DFT results

clean amorphous InGaZnO4, surface Zn atom (bonded to H and 3 O; 0.9 Å below the adsorbate-free surface's top heavy atom) beside intact adsorbed SiHCl3, coverage 0.86 per nm²
functional: r²SCAN ΔSCF on r²SCAN+rVV10 geometries
remark: its lab check passed, but had no case like this; one small patch, and a learned potential made the glass; partly dissociated, with a bond stretched by over 18%; its calibration, in a metal, may not carry over; at best metastable, as a reacted form is lower
EB(Zn 2p3/2) (adsorbate-free surface E_vac = 0, calibrated to one experimental line): 1028.45 eV

hydroxylated w-ZnO(0001) with a bridging OH coverage of 5.6 nm⁻², surface Zn atom (bonded to 3 O, and to S of the adsorbate; 1.3 Å below the adsorbate-free surface's top heavy atom; one of 2 alike) beside the adsorbed product of the step OH* + EtSH → SEt* + H2O, coverage 0.92 per nm²
functional: HSE06 ΔSCF on r²SCAN+rVV10 geometries
remark: its lab check passed, but had no case like this; the slab has an unscreened polarization field; the slab's own field lowers the top's lines by roughly 0.2 eV against the substrate's; its calibration, in a metal, may not carry over; the product may have lower forms
EB(Zn 2p3/2) (adsorbate-free surface E_vac = 0, calibrated to one experimental line): 1024.47 eV